Within RPBE-D3//r2SCAN+rVV10, HBr adsorbed on Si(100)-(2×1), with one NH2 and one H on each dimer, and every NH2 on the same side of the row (coverage 0.85 per nm², reacted: split into Br (unbound) and H (on N), 1 Br-H bond opened) (remark: not checked against measurements; other products may be lower) is found to have a reactive adsorption energy relative to the gas-phase molecule (negative = exothermic) of -0.99 eV.
Within r2SCAN+rVV10, ZnEt2 adsorbed on hydroxylated wurtzite ZnO(0001), with 5.6 bridging OH per nm² (coverage 0.92 per nm², reacted: split into ZnC2H5 (on O) and C2H5 (on Zn), 1 Zn-C bond opened) (remark: not checked against measurements; the slab has an unscreened polarization field; other products may be lower) is found to have a reactive adsorption energy relative to the gas-phase molecule (negative = exothermic) of -1.90 eV.
acetic acid adsorbed on amorphous SiO2 with 4.1 Si-CH3 per nm² (coverage 0.69 per nm², reacted: C3H7O2 (with CH3 from the surface, on Si)) was studied in rev-vdW-DF2//r2SCAN+rVV10 (remark: not checked against measurements; one small patch, and a learned potential made the glass; other products may be lower), where its reactive adsorption energy relative to the gas-phase molecule (negative = exothermic) equals -0.96 eV.
Within rev-vdW-DF2//r2SCAN+rVV10, GaEt3 adsorbed on hydroxylated rutile SnO2(110), with 4.7 terminal OH and 4.7 bridging OH per nm² (coverage 0.78 per nm², reacted: split into GaC4H10 (on O) and C2H5 (on O), 1 Ga-C bond opened) (remark: not checked against measurements; electrons probably enter the slab's conduction band, so it's sensitive to the cell and method; depends on the slab's thickness; other products may be lower) is found to have a reactive adsorption energy relative to the gas-phase molecule (negative = exothermic) of -1.88 eV.
hexafluorobutadiene adsorbed on bare β-Ga2O3(010) (coverage 0.73 per nm², reacted: split into F (on Ga) and C4F5 (on Ga and O), 1 C-F bond opened) was studied in HSE06-D3//r2SCAN+rVV10 (remark: not checked against measurements; the surface is metastable, as it has a lower form; other products may be lower), where its reactive adsorption energy relative to the gas-phase molecule (negative = exothermic) equals -3.59 eV.
Within rev-vdW-DF2//r2SCAN+rVV10, Sn(NMe2)4 adsorbed on amorphous HfO2 with 6.7 OH per nm² (coverage 0.84 per nm², reacted: SnC8H25N4 (with H from the surface, on Hf and O)) (remark: not checked against measurements; one small patch, and a learned potential made the glass; other products may be lower) is found to have a reactive adsorption energy relative to the gas-phase molecule (negative = exothermic) of -2.04 eV.
HNMe2 adsorbed on TiN(111), with a full layer of O in the places of the next N, and H on one O in three (coverage 1.08 per nm², reacted: C2H8N (with H from the surface, unbound)) was studied in r2SCAN+rVV10 (remark: not checked against measurements; an idealized termination; other products may be lower), where its reactive adsorption energy relative to the gas-phase molecule (negative = exothermic) equals -1.10 eV.
B₂H₆ adsorbed on the clean, buckled-dimer Ge(100)-p(2×2) surface (coverage 0.78 per nm², reacted: 1 of its B on 1 Ge, 1 of its H on 1 Ge, rearranged, and in the adsorbate 1 B-H bond opened) was studied in ωB97M-V//r2SCAN+rVV10 (remark: the same calculation in r2SCAN+rVV10 missed its lab check; other products may be lower), where its reactive adsorption energy relative to the gas-phase molecule (negative = exothermic) equals -0.74 eV.
MoCl5 adsorbed on bare W(110) (coverage 0.88 per nm², reacted: split into MoCl2 (on W) and 3 × Cl (on W), 3 Mo-Cl bonds opened) was studied in rev-vdW-DF2 (remark: the same calculation in r2SCAN+rVV10 missed its lab check; other products may be lower), where its reactive adsorption energy relative to the gas-phase molecule (negative = exothermic) equals -8.49 eV.
GeCl₄ adsorbed at the bare (0001) face of α-Al₂O₃ (coverage 0.73 per nm², reacted: split into GeCl3 (on Al and O) and Cl (on Al), 1 Ge-Cl bond opened) was studied in rev-vdW-DF2//r2SCAN+rVV10 (remark: not checked against measurements; other products may be lower), where its reactive adsorption energy relative to the gas-phase molecule (negative = exothermic) equals -1.70 eV.
tBuNH2 adsorbed on hydroxylated anatase TiO2(001), with 4.7 terminal OH per nm² (coverage 0.78 per nm², reacted: C4H12N (with H from the surface, unbound)) was studied in RPBE-D3//r2SCAN+rVV10 (remark: not checked against measurements; the real surface's reconstruction is left out; other products may be lower), where its reactive adsorption energy relative to the gas-phase molecule (negative = exothermic) equals -1.37 eV.
Within r2SCAN+rVV10, InMe3 adsorbed on bare cubic TaN(100), distorted (coverage 0.65 per nm², reacted: split into InCH3 (on Ta) and 2 × CH3 (on Ta), 2 In-C bonds opened) (remark: this method missed its lab check; the thin slab distorts; the surface is metastable, as it has a lower form; other products may be lower) is found to have a reactive adsorption energy relative to the gas-phase molecule (negative = exothermic) of -2.88 eV.
SF₆ on clean Ru(0001) (coverage 0.99 per nm², reacted: split into SF3 (on Ru) and 3 × F (on Ru), 3 S-F bonds opened) was studied in vdW-DF2 (remark: the same calculation in r2SCAN+rVV10 missed its lab check; other products may be lower), where its reactive adsorption energy relative to the gas-phase molecule (negative = exothermic) equals -4.53 eV.
Within r2SCAN+rVV10, GaMe3 adsorbed on Si0.5Ge0.5(100)-(2×1), with one Cl on each dimer atom (coverage 0.82 per nm², reacted: split into GaC2H6Cl (with Cl from the surface, on Cl) and CH3 (on Ge), 1 Ga-C bond opened) (remark: not checked against measurements; one random arrangement of the alloy; other products may be lower) is found to have a reactive adsorption energy relative to the gas-phase molecule (negative = exothermic) of -1.34 eV.
SiCl₄ adsorbed on bare rutile-phase GeO₂(110) (coverage 0.93 per nm², reacted: split into SiCl3 (on O) and Cl (on Ge), 1 Si-Cl bond opened) was studied in ωB97M-V//r2SCAN+rVV10 (remark: not checked against measurements; depends on the slab's thickness; other products may be lower), where its reactive adsorption energy relative to the gas-phase molecule (negative = exothermic) equals -2.11 eV.
Ta(NtBu)(NEt2)3 adsorbed on β-Si3N4(0001) with 6.0 OH and 6.0 NH per nm² (coverage 0.67 per nm², reacted: TaC16H40N4 (with H from the surface, unbound)) was studied in RPBE-D3//r2SCAN+rVV10 (remark: not checked against measurements; the surface is metastable, as it has a lower form; other products may be lower), where its reactive adsorption energy relative to the gas-phase molecule (negative = exothermic) equals -1.38 eV.
Si₂H₆ adsorbed on a bare RuAl(110) slab (coverage 1.00 per nm², reacted: split into 2 × SiH (on Ru) and 4 × H (on Ru), 4 Si-H and 1 Si-Si bonds opened) was studied in RPBE (remark: the same calculation in r2SCAN+rVV10 missed its lab check), where its reactive adsorption energy relative to the gas-phase molecule (negative = exothermic) equals -5.05 eV.